Calculated properties

With r²SCAN+rVV10//rev-vdW-DF2, we obtain for cleavage of NbF5* into NbF4* + F* on a NbSi2(10-12) slab terminated by Si and pre-covered by 6.5 CH3 per nm² (1.53 nm² cell) (remark: the same calculation in rev-vdW-DF2 missed its lab check on clean surfaces' barriers; the surface itself rearranges; the layer rearranges into a higher form than its reference, and a lower one may exist; may include a further rebuilding of the surface; only an estimate, as no saddle converged) an apparent activation barrier, referenced to the gas-phase reactant of 0.39 eV. Calculations on N on O's site in cubic Sc2O3 (Ia-3) (charge -1, C1 symmetry) with r2SCAN yield an average N–Sc bond length over 4 bonds to the defect N of 2.068 Å and a net spin magnetic moment of 0 μB. With PBEsol, we obtain for RP Ba3Hf2O7 ((001) film at 0% biaxial strain, space group I4/mmm, the ideal Ruddlesden-Popper cell's axes a ≤ b) (remark: the same calculation in r2SCAN+rVV10 missed its lab check; r2SCAN+rVV10 missed a lab check of how strain shifts anatase's soft mode) a relative contribution of the soft mode to the lattice dielectric constant along a of 0.52 and a b-axis soft-mode contribution normalized to the b-axis ionic dielectric constant of 0.52. With PBEsol on r²SCAN geometries, we obtain for Al migration by the vacancy mechanism in IrSi (Pnma) (on Si's site, paired with a vacancy of Si, axes b < a < c) (remark: not checked against measurements; activation energies built on it missed their lab check) an E_m along [010] of 1.14 eV, an upper bound on the barrier to 3D long-range migration, E_m of 1.66 eV and an E_saddle,max (solute hops) − E_min (solute–vacancy pair) of 0.66 eV. With r²SCAN+rVV10, we obtain for the reaction O-Ta(NMe2)4* → O-Ta(NMe2)2(NMeCH2)* + HNMe2 (hydrogen transfer between ligands; following O-H* + Ta(NMe2)5 → O-Ta(NMe2)4* + HNMe2; the grafted Ta is bonded to one O of the surface) on α-cristobalite SiO2(101) with a single-silanol density of 4.9 nm⁻² (1.63 nm² cell) (remark: not checked against measurements) a ΔE_rxn (to separated products) of 1.44 eV, a ΔE_rxn to the separated products at the best site found of 1.19 eV, a reaction energy to the adsorbed products, before desorption of 0.83 eV and a ΔE for desorption of the volatile product of 0.60 eV. Calculations on polar orthorhombic (Pca21) Hf0.5Zr0.5O2 with Be on 3.12% of the cation sites and compensating vacancies on 1.56% of the O sites (clamped to the polar phase's (111) plane at -2% biaxial strain, in its own lowest orientation, one quasi-random Zr16Hf15BeO63 cell) with LDA (remark: not checked against measurements) yield a calculated E_gap (counting any defect levels) of 3.85 eV. With r2SCAN, we obtain for F-segregated Ru(0001)/TiN(001) coincidence interface (one solute atom per 1.01 nm², matched at 16:11 surface cells, rotated by 4.3°, TiN strained by 3.1% and -0.2%) (remark: this method missed its lab check; an idealized interface, with no sites tried inside the TiN) a Rice-Wang strengthening energy per solute atom (positive = strengthening, negative = embrittling), solute remaining on the TiN surface of -2.69 eV and a change in ideal work of separation per unit area on solute segregation, solute remaining on the TiN surface of -0.43 J m-2. With LAK on r²SCAN geometries, we obtain for an In atom (with a share of the trapped electrons; neighbours O at 2.17, 2.22, 2.22, 2.25 and 2.64 Å; nearest metal In at 2.83 Å; 5.46 Å from the defect) at interstitial H (charge -1; as a hydroxyl; nearest metals Zn at 2.4 Å, In at 2.6 Å, In at 2.7 Å, Zn at 2.8 Å and In at 2.9 Å) in amorphous In-Zn oxide (In:Zn = 2:1) (remark: such values missed their lab check, which had only other elements; a learned potential made the glass; it may ionize in a larger cell; metals trap two of the electrons, and in HSE06 such forms are almost never as stable as charge +1; includes a lasting rearrangement of the glass) a ¹¹⁵In quadrupolar coupling constant C_Q of 204 MHz and a quadrupole asymmetry parameter η of 0.89.